- CoNiSi4 in No. 166: MACE-MPA-0 (machine-learned potential) energy of formation -0.4 eV per atom
- AgCuNiSn in Pm, 4 + 4 superlattice: DFT-PBEsol mean distance from Cu to its 12 nearest neighbours 2.773 Å, mean distance from Ni to its 12 nearest neighbours 2.733 Å
- ordered Zr0.5Ti0.5TaW in No. 53, 2 + 2 superlattice: DFT-PBEsol density 13.66 g/cm³, mean distance to the nearest neighbour 2.732 Å, lattice constant a 5.404 Å, lattice constant b 10.42 Å, lattice constant c 7.507 Å, mean distance from Ti to its 6 nearest neighbours 2.646 Å
- ordered ZnS0.5Te0.25Se0.25 in No. 115, 1 + 1 superlattice: Stillinger-Weber (force field) bulk modulus 90 GPa